Calculated properties

Formula & Space group & Case & measured & Method & Remark & Result \\
\hline
Na3Sr2VO6 & Fddd, No. 70 & - & - & r²SCAN & - & largest atomic spin magnetic moment 0.000 Bohr magnetons \\
MoAl & Cmmm, No. 65 & - & - & LDA & - & DOS within ~0.2 eV of EF 0.575 states/eV per atom; Fermi velocity averaged over the Fermi surface 6.064 10⁵ m/s \\
YScO3 & I4/mcm, No. 140 & - & - & MACE-MPA-0 (machine-learned potential) & - & formation enthalpy -3.49 eV atom⁻¹ \\
KBiHf2O6 & Pmm2 & +1.5% uniaxial strain along [010] & - & SCAN & doubtful & harmonic average of the effective mass of holes over crystal directions 1.733 mₑ \\
Ge5Si3 & P3m1, No. 156 & pressurized to 2 GPa & - & HSE06 & - & calculated minimum direct energy gap 1.009 eV \\
TaTe2 & Pa-3 & - & - & PBE+D3(BJ) & - & DOS within ~0.4 eV of EF 1.191 states/eV per atom; relative energy vs. the C2/m polymorph 435.8 meV per atom \\
Pb2SeTe & P4/mmm, No. 123 & - & - & r²SCAN & - & ρ 7.971 g/cm³; average nearest-neighbor distance 3.186 Å; cell length a 4.505 Å; lattice parameter c 6.373 Å; mean Pb-site bond distance (CN = 6) 3.186 Å \\
CaS & Fm-3m, No. 225 & constrained to the SrS lattice & - & PBEsol & - & ε∞ (isotropic average) 4.889; orientationally averaged refractive index in the long-wavelength limit 2.211; double refraction (ne − no) 0.000 \\
MgZn3O4 & Cm, No. 8 & under biaxial strain of -1.5% in the (100) plane & - & PBE & - & V/N 12.1 A^3/atom \\
WRuSi4 & C2/m, No. 12 & - & - & PET-MAD-S 1.6 (machine-learned potential) & - & lowest ω_opt(Γ) (< 0 if imaginary) 84.87 cm^-1 \\
triclinic NiV2O6 & - & +2% [001] uniaxial strain & - & PBEsol & - & net spin moment 0.22 μB per atom \\
PbTiTa2Se8 & Cm, No. 8 & - & - & r²SCAN & doubtful: it includes the strain energy of another functional's geometry & formation enthalpy -0.72 eV atom⁻¹ \\
LiCuO2 & C2/m, No. 12 & pressurized to 10 GPa & - & r2SCAN+rVV10 & - & calculated bandgap 0.43 eV \\
zinc-blende GaN & - & pressurized to 3 GPa & GaN (zincblende, F-43m) at ambient pressure: static permittivity = 9.3 & PBE & - & static k value 10.7 \\
CaF2-type NiSi2 & - & pressurized to 3 GPa & - & PW91 & - & DOS within ~0.2 eV of EF 0.298 states/eV per atom; Fermi velocity averaged over the Fermi surface 6.789 10⁵ m/s \\
ZrHfGe2 & Immm & - & - & WC & - & DOS within ~0.2 eV of EF 0.400 states/eV per atom; Fermi velocity averaged over the Fermi surface 4.950 10⁵ m/s \\